We ran GGA-PBE on Ta5HfN6 (P-6m2, No. 187) and found that its volume per atom is 10.8 Å^3/atom.
When Ni2Fe3 (P4/mmm, No. 123) (+1% biaxial strain parallel to (001)) is calculated with GGA-PBEsol, the strain perpendicular to the (001) plane is -0.944 %.
We ran MACE-MPA-0 (machine-learned potential) on VYMg2O6 (Cc, No. 9) and found that its volume per atom is 12.9 Å^3/atom.
We ran GGA-PBE on Mn8Sr3B6 (Fmmm, No. 69) and found that its formation energy per atom is -0.03 eV/atom.
When CuMnP (P-62m, No. 189) is calculated with GGA-PBE, the formation energy per atom is -0.16 eV/atom.
We ran GGA-PBE on Ge2ZrHfO6 (P4/mmm, No. 123) and found that its volume per atom is 14.0 Å^3/atom.
We ran GGA-PBE on WP (I41md) (+1% uniaxial strain along [100]) and found that its DOS near E_F (about ±0.2 eV) is 0.521 states/eV per atom and its Fermi velocity averaged over the Fermi surface is 4.867 10⁵ m/s.
When Mg2ZnO3 (Immm) (+1.5% biaxial strain in the (001) plane) is calculated with GGA-PBEsol (remark: doubtful), the orientationally averaged effective hole mass (harmonic average) is 2.422 m₀.
We ran GGA-PBE on NiPtCoMn (Pmmm, No. 47) (-1.5% biaxial strain parallel to (001)) and found that its DOS near E_F (about ±0.2 eV) is 1.052 states/eV per atom, its Fermi velocity averaged over the Fermi surface is 2.818 10⁵ m/s, its spin polarization near the Fermi level is 37.48 % and its largest local magnetic moment (spin contribution) is 2.855 μ_B.
When cubic perovskite AlLaO3 (+0.8% biaxial strain parallel to (001)) is calculated with DFT-LDA, the calculated direct gap E_g,dir is 3.446 eV. Measurements on unstrained AlLaO3 (perovskite, R-3c) find a band gap of 5.6 eV.
When Bi2FeAlO6 (R3) (-1.5% uniaxial strain along [0001], other dimensions held) is calculated with GGA-PBE (remark: not the ground state), the net magnetization is 0.50 μB/atom.
When WNb3S7Se (P3m1) is calculated with GFN1-xTB (tight binding), the volume per atom is 16.6 Å^3/atom.